First-principles data

r²SCAN gives a missing O atom with 2 Y in place of 2 of its Hf neighbours near the interface of monoclinic HfO<sub>2</sub>(001) on amorphous SiO<sub>2</sub> (interface 1, 0.2 Å deep in the monoclinic HfO<sub>2</sub>) (remark: one site in one model; shallow levels aren't counted; the defect moves or rebonds away from this site) a preferred charge state with E<sub>F</sub> at the top of the valence band of monoclinic HfO<sub>2</sub> of 0.00 e and a thermodynamically stable charge q with E<sub>F</sub> at E<sub>C</sub> of monoclinic HfO<sub>2</sub> of -2 e.